{"compound": "gaseous Cr(C2Me2)(CO)4⁻", "system": "doublet, anion of: (2-butyne)tetracarbonylchromium", "method": "ωB97X-D3(BJ)", "minimum stockholder (Hirshfeld) spin population summed over C and O of one carbonyl ligand": -0.01, "highest Hirshfeld spin population on one carbonyl ligand": 0.14}
{"compound": "gaseous Mn(NH2)(CO)3⁺", "system": "sextet, cation of: amidotricarbonylmanganese", "method": "ωB97X-D3(BJ)", "remark": "a ground state's spin is unsure", "minimum stockholder (Hirshfeld) spin population summed over C and O of one carbonyl ligand": 0.08, "highest Hirshfeld spin population on one carbonyl ligand": 0.09}